{"compound": "amorphous oxide of In and Ga in the atomic ratio 1:2", "system": "O atom (bonded to 3 Ga; 3.55 Å from the defect) at an O vacancy (charge 0; the missing O was bonded to 2 In and 2 Ga; nearest metals Ga at 1.5 Å, In at 1.8 Å, In at 2.2 Å, Ga at 2.5 Å and Ga at 3.7 Å)", "method": "LAK on r2SCAN geometries", "remark": "such values missed their lab check; a learned potential made the glass", "nuclear quadrupole coupling constant C_Q of ¹⁷O [MHz]": 5.63}
{"compound": "BF₃/hydroxylated m-HfO₂(001), bridging OH density 7.6 nm⁻²", "system": "coverage 0.95 per nm², intact", "method": "rev-vdW-DF2//r2SCAN+rVV10", "remark": "not checked against measurements", "adsorption energy, negative when adsorption is favourable [eV]": -1.59}
{"compound": "Si–Si bond rupture in aqueous medium with OH⁻ as the etching species (silicon represented by the cluster SiH(SiH₃)F–SiH₃)", "system": "3 further explicit waters, etchant at 1 mol/L, associative path", "method": "LC-ωPBE-D3(BJ)/SMD//B3LYP-D4", "remark": "this method missed its lab check; the change with temperature is unreliable", "log10 of the Eyring rate constant per bond (s⁻¹) at 80 °C and 1 M etchant": 6.5}
{"compound": "SiO₂ on 4H-SiC(0001) and (000-1)", "system": "C atom (bonded to 2 H at 1.08 to 1.09 Å and 2 Si at 1.95 to 1.98 Å; bonded to the added H; 0.7 Å into the amorphous SiO2 from the interface at the Si face (0001) of 4H-SiC) at interstitial H (charge 0; spin moment 1 μB; 1.2 Å into the amorphous SiO2 from the interface at the Si face (0001) of 4H-SiC) in a stack", "method": "r2SCAN ΔSCF on HSE06 geometries", "remark": "atoms' shifts narrowly missed their lab check; one small model of the interface; the mean of any spin-split line; includes this model's interface dipole", "C 1s core-level shift relative to the mean binding energy inside defect-free 4H-SiC [eV]": 0.30}
{"compound": "AlI adsorbed on Al/Cu-terminated θ-CuAl2(101)", "method": "detailed balance with unit sticking on r2SCAN+rVV10//rev-vdW-DF2", "remark": "the same calculation in rev-vdW-DF2 missed its lab check on binding energies", "log10(k_des/s⁻¹) at 200 °C": -9.8, "log10(k_des/s⁻¹) at 300 °C": -5.3, "log10(k_des/s⁻¹) at 400 °C": -2.2}
{"compound": "SiH₃CH₃ adsorbed at 1.8 C₆H₆ nm⁻² precoverage on the Si-terminated tetragonal MoSi₂(112) surface", "system": "1.65 nm² cell", "method": "rev-vdW-DF2", "remark": "this method missed its lab check on clean surfaces", "surface binding energy of the adsorbate, E_b (negative if bound) [eV]": -0.42}
{"compound": "InGaZnO₄ in a low-density amorphous state at 5.24 g/cm³", "system": "O atom (bonded to 1 In and 2 Ga; 3.67 Å from the defect) at interstitial H (charge +1; as a hydroxyl; nearest metals Ga at 2.4 Å, In at 2.6 Å, Zn at 2.7 Å, Ga at 2.9 Å and Zn at 3.4 Å)", "method": "DFT (r2SCAN)", "remark": "not checked against measurements; a learned potential made the glass; without the cell's charged background, about 0.2 eV higher per unit of positive charge; with the core hole its sign may differ", "O 1s binding energy shift without final-state effects, relative to the O average in the defect-free film [eV]": 0.55, "O 1s BE shift (initial state only, same atom, defective minus pristine) [eV]": 0.12}
{"compound": "reaction Rh(C2H4)2(acac)* → Rh(CH3C(O)CHC(CH2)O)(C2H4)2* + H* on Rh(211) precovered with 11.2 B per nm²", "system": "1.78 nm² cell, acac: acetylacetonate", "method": "rev-vdW-DF2", "remark": "this method missed its lab check on clean surfaces' barriers", "activation energy (E_a) relative to the adsorbed reactant state [eV]": 0.67, "E_a,app (from the gas-phase reactant) [eV]": -2.07}
{"compound": "precursor complex in the gas-phase ligand metathesis of PtH(CH₃)(CO)₂ with BH₃ giving PtH₂(CO)₂ and BH₂CH₃", "system": "singlet", "method": "PBE0-D3(BJ)//ωB97X-D3(BJ)", "remark": "not checked against measurements", "H_rel (298 K, separated reactants as zero) [kJ/mol]": -89.1}
{"compound": "O₂ adsorbed on the Al-terminated NiAl(100) surface", "method": "RPBE//rev-vdW-DF2", "remark": "the same calculation in rev-vdW-DF2 missed its lab check on binding energies; some starts fell apart, so it may be short-lived", "harmonic ΔG_ads at 200 °C, 10 Pa [eV]": -2.11, "harmonic ΔG_ads at 300 °C, 10 Pa [eV]": -1.87, "harmonic ΔG_ads at 400 °C, 10 Pa [eV]": -1.64}
{"compound": "GaN(10-10), with one F on each top Ga and one H on each top N", "system": "band of the antisymmetric Ga-N stretch of NH bonded to three Ga (11 modes per cell), 1.0 nm² cell", "method": "r2SCAN+rVV10", "remark": "not checked against measurements; less sure, as it couples to atoms that were held", "I_IR per cell (E ⊥ surface) [km/mol]": 0.7}
{"compound": "gaseous ZnEt2(NHMe2)", "system": "name: (dimethylamine)diethylzinc", "method": "binary-encounter-Bethe (BEB) theory on G0W0 levels//ωB97X-D3(BJ)", "remark": "this method missed its lab check", "maximum total electron ionization cross section σ_max [Å²]": 24.4}